{"formula": "HZO (HfZrO4)", "sg": "Pc, #7", "case": "defect pair of nitrogen on the oxygen site and nitrogen on the oxygen site (N_O–N_O), alloy with ordered site occupancies, energetically preferred defect structure taken separately for each charge", "xc": "HSE06", "remark": "the supercell may bias an open shell's anisotropy; not checked against measurements", "ΔE_form at ε_vol = -1.5% (hydrostatic), q = +1, E_F at VBM [meV]": 112, "ΔE_form at ε_vol = +1.5% (hydrostatic), q = +1, E_F at VBM [meV]": -115, "ΔE_form (-2% biaxial strain, (001) plane, q = +1, E_F at VBM) [meV]": 117, "ΔE_form (+2% biaxial strain, (001) plane, q = +1, E_F at VBM) [meV]": -130, "strain-induced shift in formation energy for charge state q = +1 with E_F at the valence band maximum, uniaxial stress along [100], ε = -1% [meV]": -17, "strain-induced shift in formation energy for charge state q = +1 with E_F at the valence band maximum, uniaxial stress along [100], ε = +1% [meV]": 15}
{"formula": "aluminum nitride (AlN)", "case": "defect pair of hafnium on the aluminum site and lithium on the aluminum site (Hf_Al–Li_Al), charge-state-specific ground-state geometry", "xc": "HSE06", "remark": "not checked against measurements", "change in defect formation energy at -1.5% volumetric strain under hydrostatic deformation, charge state 0 [meV]": 206, "change in defect formation energy at +1.5% volumetric strain under hydrostatic deformation, charge state 0 [meV]": -208, "E_form(ε_biax = -2%) − E_form(ε_biax = 0), (001) plane, q = 0 [meV]": 573, "E_form(ε_biax = +2%) − E_form(ε_biax = 0), (001) plane, q = 0 [meV]": -668, "E_form(ε = -1%) − E_form(ε = 0), uniaxial σ ∥ [100], q = 0, lowest-energy orientation [meV]": 93, "E_form(ε = +1%) − E_form(ε = 0), uniaxial σ ∥ [100], q = 0, lowest-energy orientation [meV]": -126}
{"formula": "4H-SiC", "sg": "P63mc", "case": "B on C's site next to Ga on Si's site, in its lowest form at each charge", "xc": "HSE06", "remark": "not checked against measurements", "change in defect formation energy at -1.5% volumetric strain under hydrostatic deformation, charge state 0 [meV]": 197, "change in defect formation energy at +1.5% volumetric strain under hydrostatic deformation, charge state 0 [meV]": -196, "E_form(ε_biax = -2%) − E_form(ε_biax = 0), (001) plane, q = 0 [meV]": 327, "E_form(ε_biax = +2%) − E_form(ε_biax = 0), (001) plane, q = 0 [meV]": -410, "E_form(ε = -1%) − E_form(ε = 0), uniaxial σ ∥ [100], q = 0, lowest-energy orientation [meV]": 18, "E_form(ε = +1%) − E_form(ε = 0), uniaxial σ ∥ [100], q = 0, lowest-energy orientation [meV]": -146}
{"formula": "magnesium oxide (MgO)", "case": "defect pair of gallium on the magnesium site and a magnesium-site vacancy (Ga_Mg–V_Mg), charge-state-specific ground-state geometry", "xc": "HSE06", "remark": "the supercell may bias an open shell's anisotropy; not checked against measurements", "ΔE_form at ε_vol = -1.5% (hydrostatic), q = +1, E_F at VBM [meV]": 10, "ΔE_form at ε_vol = +1.5% (hydrostatic), q = +1, E_F at VBM [meV]": -16, "change in defect formation energy at -2% biaxial strain in the (001) plane, most favorable orientation, charge state +1, Fermi level at the VBM [meV]": 17, "change in defect formation energy at +2% biaxial strain in the (001) plane, most favorable orientation, charge state +1, Fermi level at the VBM [meV]": -60, "E_form(ε = -1%) − E_form(ε = 0), uniaxial σ ∥ [110], q = +1, E_F = E_V, lowest-energy orientation [meV]": 23, "E_form(ε = +1%) − E_form(ε = 0), uniaxial σ ∥ [110], q = +1, E_F = E_V, lowest-energy orientation [meV]": 19}
{"formula": "low quartz (silica)", "case": "defect pair of hafnium on the silicon site and the hydrogen interstitial (Hf_Si–H_i), charge-state-specific ground-state geometry", "xc": "HSE06", "remark": "not checked against measurements", "ΔE_form at ε_vol = -1.5% (hydrostatic), q = +1, E_F at VBM [meV]": 60, "ΔE_form at ε_vol = +1.5% (hydrostatic), q = +1, E_F at VBM [meV]": -55, "ΔE_form (-2% biaxial strain, (001) plane, q = +1, E_F at VBM) [meV]": 136, "ΔE_form (+2% biaxial strain, (001) plane, q = +1, E_F at VBM) [meV]": -127, "E_form(ε = -1%) − E_form(ε = 0), uniaxial σ ∥ [100], q = +1, E_F = E_V, lowest-energy orientation [meV]": -15, "E_form(ε = +1%) − E_form(ε = 0), uniaxial σ ∥ [100], q = +1, E_F = E_V, lowest-energy orientation [meV]": -60}
{"formula": "zinc-blende GaAs", "sg": "F-43m", "case": "Ga on As's site next to interstitial H, in its lowest form at each charge", "xc": "HSE06", "change in defect formation energy at -1.5% volumetric strain under hydrostatic deformation, charge state 0 [meV]": 81, "change in defect formation energy at +1.5% volumetric strain under hydrostatic deformation, charge state 0 [meV]": -83, "formation energy relative to the unstrained crystal at -2% biaxial strain in the (001) plane, most stable orientation, defect charge 0 [meV]": 76, "formation energy relative to the unstrained crystal at +2% biaxial strain in the (001) plane, most stable orientation, defect charge 0 [meV]": -152, "E_form(ε = -1%) − E_form(ε = 0), uniaxial σ ∥ [110], q = 0, lowest-energy orientation [meV]": -1, "E_form(ε = +1%) − E_form(ε = 0), uniaxial σ ∥ [110], q = 0, lowest-energy orientation [meV]": -54}
{"formula": "beta-silicon nitride", "case": "defect pair of magnesium on the silicon site and magnesium on the silicon site (Mg_Si–Mg_Si), charge-state-specific ground-state geometry", "xc": "HSE06", "remark": "not checked against measurements", "ΔE_form at ε_vol = -1.5% (hydrostatic), q = -2, E_F at VBM [meV]": 367, "ΔE_form at ε_vol = +1.5% (hydrostatic), q = -2, E_F at VBM [meV]": -379, "ΔE_form (-2% biaxial strain, (001) plane, q = -2, E_F at VBM) [meV]": 774, "ΔE_form (+2% biaxial strain, (001) plane, q = -2, E_F at VBM) [meV]": -997, "E_form(ε = -1%) − E_form(ε = 0), uniaxial σ ∥ [100], q = -2, E_F = E_V, lowest-energy orientation [meV]": 73, "E_form(ε = +1%) − E_form(ε = 0), uniaxial σ ∥ [100], q = -2, E_F = E_V, lowest-energy orientation [meV]": -200}
{"formula": "indium phosphide (InP)", "case": "defect pair of magnesium on the indium site and a phosphorus antisite on the indium site (Mg_In–P_In), charge-state-specific ground-state geometry", "xc": "HSE06", "change in defect formation energy at -1.5% volumetric strain under hydrostatic deformation, charge state 0 [meV]": -96, "change in defect formation energy at +1.5% volumetric strain under hydrostatic deformation, charge state 0 [meV]": 87, "formation energy relative to the unstrained crystal at -2% biaxial strain in the (001) plane, most stable orientation, defect charge 0 [meV]": -161, "formation energy relative to the unstrained crystal at +2% biaxial strain in the (001) plane, most stable orientation, defect charge 0 [meV]": 69, "E_form(ε = -1%) − E_form(ε = 0), uniaxial σ ∥ [110], q = 0, lowest-energy orientation [meV]": -63, "E_form(ε = +1%) − E_form(ε = 0), uniaxial σ ∥ [110], q = 0, lowest-energy orientation [meV]": -9}